Computed values

Al3N2As [P3m1] by AM05 → mean density of states in a window of roughly ±0.2 eV centred on E$_{F}$ 0.197 states/eV per atom
Ag3TaSe4 [P-43m] by PET-OMat-S (machine-learned potential) → frequency of the lowest Γ-point optical mode (negative values denote imaginary frequencies) 40.16 cm^-1, κ$_{l}$,avg (300 K) 2.281 W/(m·K), lattice thermal conductivity (κ$_{xx}$ + κ$_{yy}$ + κ$_{zz}$)/3 at 300 K with one isotope per element 2.293 W/(m·K)
Cd4SnS5 [I4/mmm] by HSEsol → mean density of states in a window of roughly ±0.2 eV centred on E$_{F}$ 0.070 states/eV per atom
Sc$_{2}$SnSiO$_{7}$ [Cm, No. 8], on the lattice of Sc2SnGeO7 by DFT (r2SCAN) → frequency of the lowest Γ-point optical mode (negative values denote imaginary frequencies) 78.59 cm^-1, mean electronic dielectric constant ε$_{∞}$ 3.483, direction-averaged n(0) 1.866
Ba$_{2}$PdCuP$_{2}$ [P$\bar{6}$m2, No. 187] by r²SCAN+rVV10 → mean density of states in a window of roughly ±0.2 eV centred on E$_{F}$ 0.241 states/eV per atom
LiTiPdAl [F-43m] by BEEF-vdW → frequency of the lowest Γ-point optical mode (negative values denote imaginary frequencies) 205.1 cm^-1
zirconium molybdate (ZrMo$_{2}$O$_{8}$) [Pmn2$_{1}$, No. 31], +1.6% biaxial strain in the (001) plane, other dimensions held by B1WC → calculated VBM–CBM gap 4.6 eV
Sr2CN2O [R-3m] by DFT (PBEsol) → formation energy -1.5 eV per atom